Calculated properties

[HSE] Na2SrMg(PO4)2 (C2/c): calculated direct gap Eg^dir = 7.12 eV, calculated band gap with SOC = 7.12 eV
[HSE] Br6 Cs1 Li1 Zr1 (#163): calculated direct gap Eg^dir = 4.10 eV, calculated band gap with SOC = 3.91 eV, calculated direct band gap with SOC = 3.91 eV
[HSE] Ga10 Ge1 O20 Sr3 (#12): calculated direct gap Eg^dir = 4.58 eV, calculated band gap with SOC = 4.55 eV
[HSE] Am1 Cu1 O1 Se1 (#129): calculated direct gap Eg^dir = 1.02 eV
[HSE] C14H16F2O2 (#2): calculated direct gap Eg^dir = 5.37 eV, calculated band gap with SOC = 5.29 eV
[HSE] Sr5(AsO4)3Cl apatite: calculated direct gap Eg^dir = 6.05 eV, calculated band gap with SOC = 5.96 eV
[HSE] Br1 I2 Sb1 Yb3 (#123): calculated direct gap Eg^dir = 1.21 eV, calculated band gap with SOC = 0.99 eV, calculated direct band gap with SOC = 0.99 eV
[HSE] Gd1 P5 (#11): calculated direct gap Eg^dir = 0.81 eV
[HSE] LiBaLaS3 (Pnma): calculated direct gap Eg^dir = 2.70 eV, calculated band gap with SOC = 2.67 eV
[HSE] Ba3 Ge2 Mg1 (#72): calculated direct gap Eg^dir = 0.45 eV, calculated band gap with SOC = 0.45 eV, calculated direct band gap with SOC = 0.45 eV
[HSE] hodgkinsonite (Zn2MnSiO4(OH)2): calculated direct gap Eg^dir = 2.89 eV
[HSE] Na2ZrMo3O12 (C2/c): calculated direct gap Eg^dir = 4.25 eV, calculated band gap with SOC = 4.18 eV